Relaxed structures from a DFT study of Pd on Mg's site in MgZnSe2 (P-4m2)

They can include metastable forms and reference structures, such as a clean host or a free molecule. Learned potentials proposed many of the starting structures, and made any amorphous part.

A periodic cell (Mg11PdSe24Zn12, atomic moments summing to 1.6 μB), relaxed in r2SCAN+rVV10 with forces of up to 0.12 eV/Å left:
48
Lattice="-4.0806 -8.1612 -5.8158 4.0806 -8.1612 5.8158 -8.1612 4.0806 5.8158" pbc="T T T"
Zn -2.03 -10.183 -2.852
Zn -6.126 -6.129 -2.863
Zn -2.018 -6.12 -2.849
Se -2.025 -12.265 -1.527
Se -6.133 -8.161 -1.486
Se -2.028 -8.155 -1.468
Se -6.175 -4.08 -1.499
Se -2.065 -4.053 -1.512
Mg -4.063 -12.25 -0.001
Mg -4.087 -8.167 0.029
Mg -8.263 -4.083 0.002
Mg -4.115 -4.078 0.011
Mg -0.01 -3.985 -0.005
Se -0.005 -10.253 1.498
Se -4.071 -10.22 1.539
Se -8.183 -6.113 1.539
Se -4.078 -6.119 1.54
Se 0.001 -6.073 1.496
Se -8.181 -2.039 1.522
Se -4.075 -2.03 1.528
Se 0.019 -14.341 1.61
Se 0.016 -1.957 1.581
Zn -6.144 -10.207 2.874
Zn -2.021 -10.221 2.909
Zn -6.128 -6.121 2.908
Zn -2.021 -6.123 2.899
Zn -6.132 -2.036 2.894
Zn -2.047 -2.018 2.929
Se -6.215 -12.256 4.238
Se 2.101 -8.173 4.182
Se -6.109 -8.18 4.273
Se -1.968 -8.17 4.274
Se -6.124 -4.076 4.28
Se -2.014 -4.08 4.277
Se -6.145 0.016 4.267
Mg -8.14 -8.255 5.814
Mg -4.041 -8.191 5.768
Mg 0.099 -8.165 5.798
Pd 4.035 -8.135 5.813
Mg -8.138 -4.082 5.842
Mg -4.069 -4.081 5.78
Mg -4.116 0.028 5.806
Se -4.08 -6.143 7.273
Se 0.024 -6.129 7.338
Se -4.081 -2.03 7.289
Zn -6.111 -6.149 8.66
Zn -2.058 -6.13 8.667
Zn -6.11 -2.024 8.669

A periodic cell (Mg11PdSe24Zn12, charge +2), relaxed in r2SCAN+rVV10 with forces of up to 0.12 eV/Å left:
48
Lattice="-4.0806 -8.1612 -5.8158 4.0806 -8.1612 5.8158 -8.1612 4.0806 5.8158" pbc="T T T"
Se -4.068 -6.295 -4.198
Zn -6.19 -6.155 -2.808
Se -2.033 -12.249 -1.52
Se -6.137 -8.162 -1.458
Se -6.214 -4.095 -1.499
Se -2.101 -4.078 -1.52
Se -2.03 -8.159 -1.415
Mg -4.079 -12.225 0.005
Mg -8.305 -4.09 0.018
Mg -4.152 -4.103 0.027
Mg -0.026 -3.98 -0.032
Mg -4.099 -8.179 0.077
Se 0.003 -10.272 1.54
Se -8.191 -6.115 1.537
Se 0.026 -6.056 1.514
Se -8.195 -2.037 1.503
Se -4.086 -2.03 1.511
Se -4.072 -10.237 1.589
Se -4.081 -6.126 1.561
Se 0.006 -1.859 1.602
Zn -6.169 -10.115 2.839
Zn -2.02 -10.217 2.946
Zn -6.13 -6.111 2.913
Zn -2.019 -6.116 2.888
Zn -6.148 -2.048 2.882
Zn -10.116 -6.062 3.015
Zn -10.109 -2.085 3.011
Zn -2.133 -1.988 2.968
Se -6.333 -12.259 4.194
Se 2.233 -8.174 4.168
Se -1.992 -4.063 4.244
Se -6.099 -8.17 4.289
Se -1.895 -8.155 4.264
Se -6.137 -4.069 4.267
Se -6.166 0.015 4.253
Mg -3.994 -8.205 5.734
Mg -4.067 -4.064 5.727
Mg -8.13 -8.259 5.803
Mg 0.14 -8.155 5.825
Pd 4.059 -8.154 5.812
Mg -4.145 0.045 5.794
Mg -8.112 -4.089 5.86
Se -4.076 -6.139 7.215
Se 0.021 -6.109 7.342
Se -4.069 -2.024 7.26
Zn -6.059 -6.237 8.609
Zn -2.092 -6.21 8.597
Zn -6.066 -1.942 8.62

A periodic cell (Mg11PdSe24Zn12, charge +2, atomic moments summing to 1.5 μB), relaxed in r2SCAN+rVV10 with forces of up to 0.12 eV/Å left:
48
Lattice="-4.0806 -8.1612 -5.8158 4.0806 -8.1612 5.8158 -8.1612 4.0806 5.8158" pbc="T T T"
Zn -6.227 -6.141 -2.85
Se -2.097 -4.086 -1.556
Se -2.048 -12.2 -1.524
Se -6.117 -8.169 -1.518
Se -2.046 -8.154 -1.482
Se -6.17 -4.091 -1.531
Mg -4.097 -12.212 0.001
Mg -4.099 -8.187 0.049
Mg -8.189 -4.111 0.042
Mg -4.125 -4.11 0.008
Se -0.07 -14.37 1.532
Se -8.13 -6.154 1.526
Se -4.074 -6.135 1.536
Se 0.019 -6.074 1.527
Se -8.176 -2.048 1.509
Se -4.08 -2.045 1.493
Se 0.071 -1.944 1.505
Se -4.097 -10.23 1.591
Se 0.003 -10.204 1.565
Zn -6.162 -10.167 2.911
Zn -2.043 -10.191 2.94
Zn -10.086 -6.07 2.949
Zn -6.097 -6.138 2.919
Zn -2.034 -6.106 2.887
Zn -10.158 -2.083 2.926
Zn -6.126 -2.083 2.886
Zn -2.082 -1.989 2.887
Se -1.998 -4.041 4.225
Se -6.231 -12.326 4.299
Se -6.101 -8.18 4.315
Se -1.97 -8.135 4.274
Se 2.128 -8.092 4.276
Se -6.12 -4.098 4.279
Se -6.121 -0.043 4.271
Mg -4.053 -4.063 5.75
Mg -8.178 0.009 5.737
Mg -8.152 -8.153 5.793
Mg -4.027 -8.177 5.792
Pd 4.067 -8.154 5.818
Mg -8.134 -4.069 5.824
Mg -4.089 -0.014 5.805
Mg 0.026 -8.142 5.85
Se -4.082 -6.11 7.29
Se -0.035 -6.091 7.346
Se -4.067 -2.054 7.328
Zn -6.075 -6.158 8.676
Zn -2.088 -6.239 8.666
Zn -6.091 -1.925 8.662

A periodic cell (Mg11PdSe24Zn12, charge +4), relaxed in r2SCAN+rVV10 with forces of up to 0.14 eV/Å left:
48
Lattice="-4.0806 -8.1612 -5.8158 4.0806 -8.1612 5.8158 -8.1612 4.0806 5.8158" pbc="T T T"
Zn -6.219 -6.177 -2.867
Se -6.147 -4.117 -1.574
Se -2.094 -4.137 -1.55
Se -2.075 -12.212 -1.532
Se -6.098 -8.186 -1.547
Se -2.049 -8.179 -1.494
Mg -4.114 -12.198 0.016
Mg -4.099 -8.196 0.043
Mg -4.127 -4.144 0.002
Pd -0.018 -0.018 -0.006
Mg -8.119 -4.103 0.06
Se 0.005 -14.408 1.472
Se -8.122 -6.163 1.521
Se -4.074 -6.154 1.548
Se -4.089 -2.073 1.485
Se -8.145 -2.038 1.511
Se 0.021 -1.929 1.488
Se -4.096 -10.225 1.619
Se 0.007 -10.219 1.578
Se 0.027 -6.108 1.563
Zn -2.035 -10.191 2.945
Zn -6.155 -10.056 2.897
Zn -6.088 -6.104 2.927
Zn -2.04 -6.113 2.894
Zn -10.098 -2.114 2.928
Zn -6.105 -2.062 2.901
Zn -2.129 -2.02 2.903
Zn -10.056 -6.083 2.951
Se -2.004 -4.054 4.227
Se 2.152 -8.158 4.311
Se -6.082 -8.128 4.339
Se -1.957 -8.139 4.271
Se -6.12 -4.076 4.283
Se -6.105 -0.028 4.292
Se -6.258 -12.231 4.355
Mg -8.172 -0.046 5.737
Mg -3.999 -8.151 5.816
Mg -8.162 -8.128 5.767
Mg -8.135 -4.086 5.822
Mg -4.056 -4.064 5.76
Mg -4.065 -0.025 5.8
Mg -0.003 -8.137 5.899
Se -4.062 -6.088 7.339
Se -0.036 -6.071 7.364
Se -4.06 -2.057 7.356
Zn -6.075 -6.251 8.655
Zn -2.081 -6.224 8.713
Zn -6.08 -1.935 8.67

A periodic cell (Mg11PdSe24Zn12, charge -2), relaxed in r2SCAN+rVV10 with forces of up to 0.22 eV/Å left:
48
Lattice="-4.0806 -8.1612 -5.8158 4.0806 -8.1612 5.8158 -8.1612 4.0806 5.8158" pbc="T T T"
Zn -2.077 -10.244 -2.875
Zn -2.072 -6.063 -2.862
Zn -6.094 -6.039 -2.858
Se -1.993 -12.286 -1.487
Se -1.997 -8.154 -1.503
Se -6.132 -8.146 -1.503
Se -6.291 -4.054 -1.384
Se -2.058 -4.033 -1.443
Mg -4.046 -12.27 0.008
Mg 0.004 -8.184 0.05
Mg -4.061 -8.131 -0.035
Mg -4.157 -4.053 0.006
Mg -8.617 -4.058 0.108
Pd -11.641 -3.977 0.089
Mg 0 -3.986 0.073
Se -4.03 -10.174 1.462
Se -4.074 -6.112 1.536
Se 0.02 -6.113 1.534
Se 0.009 -14.283 1.632
Se 0.003 -10.243 1.552
Se -8.173 -6.123 1.558
Se -8.173 -2.013 1.571
Se -4.062 -2.031 1.559
Se 0.047 -1.964 1.55
Zn -6.131 -10.199 2.783
Zn -2.045 -10.265 2.945
Zn -6.125 -6.127 2.913
Zn -2.015 -6.139 2.912
Zn -6.118 -2.029 2.917
Zn -1.947 -2.035 2.896
Zn 2.038 -10.126 2.984
Zn 2.047 -6.219 2.987
Se -6.072 -12.259 3.977
Se -6.111 -8.196 4.252
Se -1.983 -8.182 4.297
Se -6.122 -4.085 4.303
Se -2.025 -4.1 4.309
Se -6.158 0.023 4.278
Se 2.264 -8.173 4.378
Mg -4.066 -8.209 5.774
Mg 0.157 -8.197 5.75
Mg -4.07 -4.093 5.827
Mg -4.112 0.045 5.791
Mg -8.111 -8.271 5.868
Se -4.131 -6.173 7.279
Se 0.058 -6.176 7.295
Se -4.135 -2.01 7.276
Zn -2.036 -6.162 8.595

A periodic cell (Mg11PdSe24Zn12, charge -1, atomic moments summing to 0.8 μB), relaxed in r2SCAN+rVV10 with forces of up to 0.11 eV/Å left:
48
Lattice="-4.0806 -8.1612 -5.8158 4.0806 -8.1612 5.8158 -8.1612 4.0806 5.8158" pbc="T T T"
Zn -2.09 -10.192 -2.913
Zn -6.05 -6.142 -2.927
Se -2.028 -12.285 -1.566
Se -6.136 -8.158 -1.496
Se -2.014 -8.159 -1.51
Se -6.118 -4.087 -1.531
Se -2.034 -4.06 -1.517
Mg -8.186 -8.138 0.006
Mg -4.068 -8.144 -0.018
Mg -8.21 -4.064 -0.043
Mg -4.08 -4.062 -0.001
Mg -0.004 -3.964 0.019
Se -0.012 -10.275 1.448
Se -4.036 -10.2 1.474
Se -8.187 -6.092 1.522
Se -4.08 -6.111 1.525
Se -0.004 -6.087 1.481
Se -8.145 -2.034 1.515
Se -4.085 -2.034 1.545
Se 0.08 -14.351 1.568
Se -0.056 -1.958 1.579
Zn -6.079 -10.217 2.853
Zn -2.01 -10.222 2.882
Zn -6.14 -6.106 2.896
Zn -2.018 -6.13 2.893
Zn -2.045 -2.052 2.947
Zn -10.166 -2.023 2.933
Zn -6.129 -2.008 2.916
Se -6.13 -12.183 4.241
Se -6.103 -8.163 4.25
Se 2.018 -8.234 4.201
Se -2.006 -8.178 4.266
Se -6.116 -4.066 4.287
Se -2.034 -4.112 4.308
Se -6.134 0.048 4.284
Mg -8.146 -8.293 5.781
Mg -4.06 -8.17 5.78
Mg 0.068 -8.176 5.791
Pd 4.026 -8.145 5.807
Mg -8.148 -4.09 5.827
Mg -4.077 -4.09 5.817
Mg 0.036 -4.106 5.799
Se -4.067 -6.142 7.31
Se 0.046 -6.136 7.33
Se -4.074 -2.035 7.31
Zn -6.144 -6.143 8.659
Zn -2.018 -6.046 8.71
Zn -6.123 -2.115 8.702

A periodic cell (Mg11PdSe24Zn12, charge +1, atomic moments summing to 0.8 μB), relaxed in r2SCAN+rVV10 with forces of up to 0.11 eV/Å left:
48
Lattice="-4.0806 -8.1612 -5.8158 4.0806 -8.1612 5.8158 -8.1612 4.0806 5.8158" pbc="T T T"
Se -3.977 -6.251 -4.206
Zn -2.013 -10.154 -2.859
Zn -6.123 -6.169 -2.873
Se -2.033 -12.271 -1.555
Se -6.136 -8.163 -1.477
Se -6.172 -4.107 -1.533
Se -2.071 -4.08 -1.519
Se -2.018 -8.168 -1.446
Mg -4.061 -12.244 -0.01
Mg -4.088 -8.163 0.04
Mg -8.256 -4.072 -0.01
Mg -4.127 -4.092 0.009
Mg -0.016 -3.974 -0.017
Se -0.006 -10.297 1.481
Se -4.054 -10.225 1.535
Se -8.195 -6.098 1.524
Se -4.082 -6.118 1.545
Se 0.027 -6.071 1.506
Se -8.157 -2.029 1.501
Se -4.092 -2.036 1.519
Se -0.048 -1.879 1.582
Zn -6.126 -10.139 2.83
Zn -2.012 -10.229 2.908
Zn -6.139 -6.096 2.902
Zn -2.018 -6.125 2.884
Zn -6.136 -2.018 2.898
Zn -10.088 -2.071 2.997
Zn -2.117 -2.015 2.959
Se -6.26 -12.181 4.235
Se 2.146 -8.262 4.162
Se -6.085 -8.156 4.262
Se -1.927 -8.173 4.25
Se -6.126 -4.057 4.272
Se -2.004 -4.084 4.261
Se -6.152 0.046 4.267
Mg -4.004 -8.185 5.743
Mg -8.125 -8.278 5.764
Mg 0.11 -8.172 5.807
Pd 4.012 -8.115 5.811
Mg -8.117 -4.096 5.849
Mg -4.066 -4.074 5.756
Mg -4.128 0.041 5.804
Se -4.061 -6.138 7.25
Se 0.031 -6.12 7.336
Se -4.067 -2.028 7.274
Zn -6.1 -6.235 8.594
Zn -2.068 -6.115 8.661
Zn -6.072 -2.036 8.654

A periodic cell (Mg11PdSe24Zn12, charge +1, atomic moments summing to 2.3 μB), relaxed in r2SCAN+rVV10 with forces of up to 0.11 eV/Å left:
48
Lattice="-4.0806 -8.1612 -5.8158 4.0806 -8.1612 5.8158 -8.1612 4.0806 5.8158" pbc="T T T"
Zn -6.159 -6.141 -2.896
Se -2.053 -12.217 -1.538
Se -6.117 -8.167 -1.529
Se -2.046 -8.163 -1.515
Se -6.145 -4.094 -1.542
Se -2.075 -4.102 -1.542
Mg -4.089 -12.225 -0.001
Mg -4.089 -8.173 0.019
Mg -8.163 -4.089 0.027
Mg -4.11 -4.099 0
Pd -0.007 -0.002 0.001
Se -0.012 -14.307 1.502
Se 0.008 -10.209 1.543
Se -8.152 -6.133 1.523
Se -4.073 -6.129 1.529
Se 0.018 -6.113 1.536
Se -4.088 -2.051 1.513
Se -8.157 -2.035 1.515
Se -0.006 -2.014 1.498
Se -4.088 -10.213 1.556
Zn -6.141 -10.163 2.904
Zn -2.037 -10.202 2.915
Zn -10.17 -6.091 2.904
Zn -6.108 -6.117 2.907
Zn -2.034 -6.122 2.9
Zn -10.172 -2.068 2.903
Zn -6.121 -2.051 2.903
Zn -2.076 -2.024 2.905
Se -6.17 -12.244 4.305
Se -6.098 -8.153 4.295
Se -1.993 -8.157 4.281
Se 2.077 -8.157 4.297
Se -6.121 -4.082 4.284
Se -2.021 -4.07 4.26
Se -6.121 -0.011 4.285
Mg -4.043 -8.161 5.801
Mg -8.153 -8.141 5.775
Mg -8.151 -4.082 5.816
Mg -4.068 -4.071 5.784
Mg -8.174 -0.02 5.77
Mg -4.082 -0.003 5.809
Mg 0.006 -8.151 5.858
Se -4.078 -6.112 7.321
Se -4.073 -2.044 7.333
Se -0.022 -6.095 7.354
Zn -6.095 -6.16 8.701
Zn -2.074 -6.158 8.715
Zn -6.094 -1.997 8.706

A periodic cell (Mg11PdSe24Zn12, charge +3, atomic moments summing to 0.7 μB), relaxed in r2SCAN+rVV10 with forces of up to 0.12 eV/Å left:
48
Lattice="-4.0806 -8.1612 -5.8158 4.0806 -8.1612 5.8158 -8.1612 4.0806 5.8158" pbc="T T T"
Zn -6.218 -6.164 -2.838
Se -2.053 -12.222 -1.528
Se -6.117 -8.169 -1.501
Se -2.05 -8.162 -1.462
Se -6.182 -4.106 -1.536
Se -2.107 -4.103 -1.536
Mg -4.096 -12.206 0.006
Mg -8.212 -4.095 0.04
Mg -4.145 -4.118 0.021
Mg -4.101 -8.183 0.067
Se -0.006 -14.418 1.539
Se -8.161 -6.138 1.527
Se 0.029 -6.082 1.539
Se -8.178 -2.031 1.501
Se -4.097 -2.046 1.498
Se -0.005 -1.899 1.535
Se -4.079 -10.23 1.601
Se 0.004 -10.238 1.559
Se -4.077 -6.135 1.551
Zn -6.161 -10.091 2.86
Zn -6.11 -6.107 2.916
Zn -2.031 -6.109 2.887
Zn -6.137 -2.058 2.889
Zn -2.148 -1.997 2.939
Zn -2.026 -10.204 2.95
Zn -10.092 -6.064 2.975
Zn -10.106 -2.091 2.968
Se 2.191 -8.164 4.249
Se -1.996 -4.054 4.232
Se -6.299 -12.253 4.269
Se -6.086 -8.153 4.304
Se -1.921 -8.141 4.263
Se -6.136 -4.073 4.271
Se -6.141 -0.011 4.274
Mg -4.065 -4.063 5.73
Mg -8.138 -8.178 5.775
Mg -3.994 -8.175 5.765
Pd 4.063 -8.163 5.814
Mg -8.13 -4.084 5.834
Mg -8.187 0.02 5.756
Mg -4.108 0.011 5.796
Mg 0.063 -8.145 5.864
Se -4.073 -6.11 7.273
Se -0.015 -6.086 7.349
Se -4.065 -2.046 7.304
Zn -6.069 -6.245 8.629
Zn -2.091 -6.235 8.645
Zn -6.07 -1.928 8.642

A periodic cell (Mg11PdSe24Zn12, charge -1, atomic moments summing to 0.8 μB), relaxed in r2SCAN+rVV10 with forces of up to 0.12 eV/Å left:
48
Lattice="-4.0806 -8.1612 -5.8158 4.0806 -8.1612 5.8158 -8.1612 4.0806 5.8158" pbc="T T T"
Zn -2.132 -10.204 -2.943
Zn -6.066 -6.145 -2.887
Zn -1.987 -6.126 -2.83
Se -2.056 -12.294 -1.576
Se -6.137 -8.181 -1.489
Se -2.035 -8.194 -1.494
Se -6.162 -4.089 -1.493
Se -2.053 -4.074 -1.489
Mg -4.085 -8.166 0.011
Mg 0.001 -8.192 0.015
Mg -8.269 -4.069 -0.028
Mg -4.11 -4.075 0.019
Mg -0.021 -3.973 0.042
Se -0.04 -10.295 1.445
Se -4.058 -10.221 1.513
Se -8.201 -6.105 1.529
Se -4.087 -6.126 1.543
Se -0.021 -6.106 1.483
Se -8.158 -2.042 1.535
Se -0.07 -1.915 1.512
Se 0.083 -14.279 1.64
Se -4.084 -2.045 1.557
Zn -6.107 -10.249 2.894
Zn -2.019 -10.234 2.907
Zn -6.154 -6.116 2.904
Zn -2.023 -6.146 2.913
Zn -2.016 -2.069 2.926
Zn -6.127 -2.017 2.919
Se 1.962 -8.274 4.143
Se -6.245 -12.193 4.313
Se -6.11 -8.173 4.261
Se -1.997 -8.189 4.288
Se -6.126 -4.076 4.295
Se -2.033 -4.117 4.312
Se -6.15 0.03 4.301
Mg -8.169 -8.307 5.766
Mg -4.062 -8.187 5.786
Mg 0.078 -8.176 5.828
Pd 3.794 -7.936 5.805
Mg -4.083 -4.101 5.821
Mg 0.027 -4.117 5.821
Mg -4.109 0.013 5.825
Se -4.074 -6.158 7.314
Se -4.08 -2.045 7.315
Se 0.027 -6.135 7.371
Zn -6.166 -6.214 8.631
Zn -6.132 -2.118 8.691
Zn -2.049 -6.047 8.757

A periodic cell (Mg11PdSe24Zn12, charge -2), relaxed in r2SCAN+rVV10 with forces of up to 0.14 eV/Å left:
48
Lattice="-4.0806 -8.1612 -5.8158 4.0806 -8.1612 5.8158 -8.1612 4.0806 5.8158" pbc="T T T"
Zn -2.169 -6.064 -2.954
Zn -2.078 -10.14 -2.881
Zn -6.05 -6.063 -2.923
Se -2.128 -4.008 -1.57
Se -2.029 -12.223 -1.543
Se -6.125 -8.113 -1.485
Se -2.067 -8.095 -1.497
Se -6.158 -4.053 -1.46
Mg -4.031 -12.254 0.039
Mg -4.096 -8.161 0.046
Mg -8.186 -8.089 -0.014
Mg -0.036 -8.125 0.025
Mg -8.301 -4.054 -0.041
Mg -4.101 -4.063 0.049
Mg -0.099 -3.856 -0.041
Pd -0.746 -0.238 0.015
Se -0.068 -10.251 1.422
Se -0.07 -5.995 1.41
Se -0.045 -14.396 1.466
Se -8.203 -2.03 1.539
Se -4.055 -10.203 1.579
Se -8.171 -6.072 1.552
Se -4.049 -6.121 1.589
Se -4.095 -2.064 1.623
Se -0.031 -2.007 1.637
Zn -6.124 -6.119 2.931
Zn -6.174 -2.013 2.93
Zn -6.12 -10.29 2.978
Zn -1.989 -10.16 2.972
Zn -1.966 -6.153 2.985
Zn -2.017 -2.044 2.977
Se 1.908 -8.083 3.897
Se -6.082 -8.169 4.299
Se -6.142 -4.067 4.325
Se -6.167 0.039 4.304
Se -6.333 -12.243 4.386
Se -1.849 -8.165 4.398
Se -2.028 -4.101 4.372
Mg -8.158 -8.286 5.812
Mg -3.984 -8.181 5.778
Mg -4.092 -4.071 5.854
Mg 0.525 -8.2 5.965
Se -4.046 -6.152 7.302
Se -4.037 -1.972 7.289
Se 0.02 -6.113 7.389
Zn -6.153 -6.104 8.595
Zn -6.152 -1.915 8.573
Zn -2.03 -6.016 8.775

A periodic cell (Mg11PdSe24Zn12, charge -2), relaxed in r2SCAN+rVV10 with forces of up to 0.17 eV/Å left:
48
Lattice="-4.0806 -8.1612 -5.8158 4.0806 -8.1612 5.8158 -8.1612 4.0806 5.8158" pbc="T T T"
Se -4.165 -6.042 -3.937
Zn -2.134 -10.234 -2.929
Zn -6.256 -6.11 -2.776
Zn -2.058 -6.089 -2.799
Se -2.018 -12.305 -1.564
Se -6.189 -8.221 -1.478
Se -2.003 -8.196 -1.496
Se -6.277 -4.043 -1.412
Se -2.046 -4.021 -1.448
Mg -4.085 -8.161 -0.053
Mg 0.015 -8.266 0.035
Mg -4.144 -4.061 -0.018
Mg -8.463 -4.015 0.033
Mg -0.018 -3.965 0.089
Se 0.006 -10.397 1.416
Se -4.039 -10.222 1.431
Se -8.213 -6.101 1.508
Se -4.09 -6.125 1.492
Se -0.007 -6.146 1.472
Se -4.097 -2.038 1.536
Se 0.02 -1.851 1.456
Se -8.208 -1.996 1.563
Zn -1.996 -10.3 2.839
Zn -6.107 -10.236 2.788
Zn -1.954 -2.057 2.828
Zn 1.965 -10.151 2.907
Zn -2.028 -6.172 2.871
Zn 2.011 -6.235 2.925
Zn -6.154 -6.11 2.856
Zn -6.147 -2.02 2.904
Se -6.138 -12.251 4.084
Se -6.081 -8.18 4.172
Se -1.994 -8.226 4.238
Se -2.017 -4.119 4.25
Se 2.169 -8.187 4.312
Se -6.128 -4.089 4.265
Se -6.184 0.019 4.282
Mg -8.085 -8.65 5.696
Mg -4.073 -8.204 5.737
Mg 0.107 -8.198 5.741
Pd -7.78 -11.583 5.803
Mg -4.065 -4.102 5.771
Mg 0.04 -4.143 5.782
Mg -4.155 0.007 5.817
Se -4.15 -6.167 7.248
Se -0.026 -6.178 7.312
Se -4.123 -2.057 7.276
Zn -2.118 -6.139 8.637

A periodic cell (Mg11PdSe24Zn12, charge -2), relaxed in r2SCAN+rVV10:
48
Lattice="-4.0806 -8.1612 -5.8158 4.0806 -8.1612 5.8158 -8.1612 4.0806 5.8158" pbc="T T T"
Zn -2.108 -10.23 -2.904
Zn -6.04 -6.084 -2.922
Zn -2.089 -6.079 -2.909
Se -2.015 -12.294 -1.541
Se -2.023 -8.153 -1.53
Se -6.128 -8.146 -1.514
Se -6.134 -4.049 -1.486
Se -2.034 -4.031 -1.521
Mg -4.068 -8.155 -0.031
Mg -8.252 -4.07 -0.033
Mg -4.068 -4.051 0
Mg -0.002 -3.954 0.015
Se -0.014 -10.25 1.45
Se -4.047 -10.202 1.481
Se -8.182 -6.107 1.528
Se -4.076 -6.117 1.518
Se -0.027 -6.089 1.456
Se -8.169 -2.038 1.528
Se 0.012 -1.977 1.537
Se 0.021 -14.327 1.551
Se -4.054 -2.03 1.552
Zn -6.096 -10.285 2.894
Zn -2.012 -10.215 2.884
Zn 2.014 -10.157 2.88
Zn 2.009 -6.183 2.886
Zn -6.136 -6.13 2.891
Zn -2.014 -6.134 2.901
Zn -6.121 -2.019 2.896
Zn -1.95 -2.046 2.906
Se 2.047 -8.171 4.212
Se -6.158 -12.249 4.264
Se -6.107 -8.186 4.254
Se -2.007 -8.175 4.284
Se -6.111 -4.081 4.281
Se -2.033 -4.109 4.309
Se -6.126 0.021 4.275
Mg -8.147 -8.3 5.813
Mg -4.068 -8.177 5.789
Mg 0.113 -8.174 5.781
Pd 4.026 -8.139 5.765
Mg -8.164 -4.088 5.81
Mg -4.074 -4.096 5.829
Mg 0.04 -4.114 5.803
Mg -4.091 0.015 5.811
Se -4.068 -6.148 7.318
Se 0.055 -6.145 7.325
Se -4.08 -2.035 7.312
Zn -1.995 -6.057 8.71

A periodic cell (Mg23PdSe48Zn24, atomic moments summing to 1.5 μB), relaxed in r2SCAN+rVV10:
96
Lattice="0 8.1612 11.6317 8.1612 -12.2419 0 8.1612 12.2419 0" pbc="T T T"
Mg 8.164 -8.263 0.011
Mg 4.063 -4.07 0.002
Mg 8.156 -4.108 0.009
Mg 3.973 -0.001 -0.001
Pd 16.27 0.037 0.003
Mg 4.071 4.072 -0.001
Mg 8.163 4.115 0.002
Se 8.162 -6.176 1.511
Se 4.052 -2.032 1.531
Se 8.161 -2.049 1.514
Se 12.273 -2.029 1.521
Se 4.059 2.035 1.528
Se 12.271 2.031 1.519
Se 8.163 2.057 1.51
Se 4.08 6.121 1.512
Se 12.24 6.12 1.512
Se 8.161 6.185 1.504
Se 8.183 -10.278 1.602
Se 8.17 10.309 1.56
Zn 6.12 -6.125 2.889
Zn 10.201 -6.123 2.892
Zn 6.112 -2.03 2.884
Zn 10.212 -2.029 2.88
Zn 6.117 2.043 2.885
Zn 10.213 2.041 2.878
Zn 14.285 2.027 2.937
Zn 6.124 6.13 2.889
Zn 10.198 6.131 2.889
Zn 6.129 10.229 2.933
Zn 10.198 10.226 2.944
Zn 2.057 2.029 2.958
Se 6.115 -4.076 4.262
Se 10.201 -4.072 4.261
Se 2.051 0 4.343
Se 6.114 0.007 4.277
Se 10.209 0.008 4.272
Se 14.27 0.006 4.335
Se 2.054 4.091 4.296
Se 6.128 4.085 4.274
Se 10.19 4.082 4.266
Se 14.274 4.084 4.285
Se 6.127 8.163 4.284
Se 10.192 8.162 4.29
Mg 8.157 -4.077 5.782
Mg 4.099 0.009 5.84
Mg 8.162 0.026 5.788
Mg 12.22 -0.003 5.838
Mg 4.096 4.088 5.822
Mg 8.161 4.092 5.819
Mg 12.225 4.075 5.805
Mg 4.075 8.161 5.801
Mg 8.157 8.161 5.829
Mg 12.243 8.158 5.806
Mg 8.16 16.3 5.798
Mg 8.157 12.23 5.853
Se 8.16 -6.133 7.293
Se 8.16 -2.022 7.292
Se 8.16 2.045 7.345
Se 4.081 6.133 7.348
Se 12.22 6.114 7.328
Se 12.24 10.195 7.343
Se 12.239 2.046 7.353
Se 4.088 2.052 7.362
Se 8.155 6.127 7.366
Se 4.07 10.186 7.352
Se 8.155 10.185 7.376
Se 8.161 14.284 7.356
Zn 10.17 -2.051 8.704
Zn 6.14 -2.044 8.688
Zn 6.129 2.034 8.745
Zn 10.197 2.032 8.736
Zn 2.015 6.124 8.692
Zn 6.111 6.123 8.748
Zn 10.201 6.122 8.743
Zn 14.286 6.104 8.665
Zn 6.106 10.192 8.747
Zn 10.208 10.195 8.743
Zn 6.121 14.288 8.739
Zn 10.202 14.288 8.741
Se 14.357 8.141 10.026
Se 6.135 -0.028 10.101
Se 10.191 -0.023 10.103
Se 2.031 4.103 10.099
Se 6.113 4.077 10.122
Se 10.198 4.073 10.115
Se 14.286 4.105 10.099
Se 1.922 8.153 10.081
Se 6.069 8.158 10.137
Se 10.233 8.159 10.13
Se 6.117 12.244 10.114
Se 10.211 12.242 10.114
Mg 12.246 4.089 11.629
Mg 8.155 8.163 11.624
Mg 12.335 8.161 11.612
Mg 12.258 12.233 11.629
Mg 8.16 16.43 11.629
